At the r²SCAN+rVV10 level, the etch step (*O)2SiF2 + PF5(g) → (*O)SiF3 + *OPF4 (PF5 breaking the Si-O back bond; once the site has reacted with 1 HF) on single-silanol-terminated (101) surface of α-cristobalite SiO₂ with a hydroxyl density of 4.9 nm⁻² (1.63 nm² cell) shows a highest occupied level of the slab (before the step, relative to vacuum) of -8.20 eV, a lowest unoccupied level of the slab (before the step, relative to vacuum) of -1.59 eV and a change in the cell's outward dipole (at the transition state, from the surface before the step) of -0.37 e Å. According to r²SCAN+rVV10, initially clean Si(100)-p(2×2) with buckled dimers after adsorption of 5.1 Cl atoms per nm² (1.18 nm² cell) (remark: this method missed its lab check on level shifts) has a highest occupied level of the slab (relative to vacuum) of -6.00 eV and a lowest unoccupied level of the slab (relative to vacuum) of -4.99 eV. At the r²SCAN+rVV10 level, the etch step (*N)2(*NH)SiF + H2O(g) → (*N)2SiF(OH)···*NH2 (H2O adding across the Si-N back bond (to *NH); biaxially strained by -2%) on β-Si₃N₄(0001) with NH₂ and NH coverages of 6.0 and 6.0 nm⁻² (1.44 nm² cell) shows a highest occupied level of the slab (before the step, relative to vacuum) of -4.36 eV, a lowest unoccupied level of the slab (before the step, relative to vacuum) of -0.57 eV and a change in the cell's outward dipole (at the transition state, from the surface before the step) of -0.05 e Å.